compound; space group; case; experiment; method; remark; result
Sb2STe2; R3m; two-dimensional (2D) nanosheet, 2L; -; PBE0@PBE; doubtful; ionization potential 4.60 eV
6H-carborundum; -; neutral oxygen interstitial, supercell of 48 atoms; undoped SiC (6H, P63mc): band gap 3.0 eV (298 K); HSE06@PBE; -; "theoretical widest gap near the Fermi level 2.482 eV; theoretical gap between filled and empty levels 2.482 eV"
KLaFeTaO6; P4mm; neutral O vacancy (site 2 of 4), 30-atom cell, from the pure elements; -; r²SCAN; "not the ground state; doubtful: it includes the strain energy of another functional's geometry"; defect formation energy 4.98 eV
CoFe(010) surface; Cmmm; film 8.1 angstroms in thickness; -; GGA-PBE; -; net moment 2.25 μB per atom